| formula | case | functional | remark | core-level Hf 4f7/2 binding energy (from the vacuum level of the adsorbate-free surface, calibrated to one measured line) [eV] |
|---|---|---|---|---|
| fluorinated monoclinic HfO2(-111) with a surface F density of 18.3 × 10¹⁴ cm⁻² | surface Hf atom (bonded to 7 O and F; 5.5 Å below the adsorbate-free surface's top heavy atom) beside intact adsorbed NMe3, surface coverage 0.76 nm⁻² | HSE06 ΔSCF on r2SCAN+rVV10 geometries | its lab check passed, but had no case like this; the surface is metastable, as it has a lower form; its calibration, in a metal, may not carry over; a bond of the surface opens; less sure for a transition metal in a compound | 24.02 |